A defect pair of Y substituting for Al and H in an interstitial position in alpha-alumina (charge -1, C3 symmetry, atom: the defect's H, with 1 Al and 1 Y as neighbours) was studied in r²SCAN, where its bond angle θ(Al-H-Y) equals 180 deg.
the gas-phase dissociative electron attachment e⁻ + MoCl(OMe) → MoCl + OCH3⁻ was studied in PBE0-D3(BJ)//ωB97X-D3(BJ) (remark: not checked against measurements), where its thermochemical threshold at 0 K equals 2.03 eV.
CH3CH(CH3)NCHCNC(CH2)CH3* → CH3CH(CH3)NCHC* + CH3C(CH2)N* on Si-terminated NiSi2(111) was studied in rev-vdW-DF2, where its dTS(N-C), breaking bond equals 1.99 Å, its magnitude of the TS imaginary frequency with the slab atoms held fixed equals 397 1/cm, its net atomic Bader charges summed over the adsorbate in the transition state equals -2.41 e and its ZPE correction to Ea,fwd equals -0.07 eV.
Within HSE06-D3//r²SCAN+rVV10, GeH4 adsorbed on the α-cristobalite SiO2 (101) surface (4.9 single silanols nm⁻²) (coverage 0.61 × 10¹⁴ cm⁻², molecular state) (remark: the same calculation in r2SCAN+rVV10 missed its lab check) is found to have an adsorption energy (negative if bound) of -0.28 eV.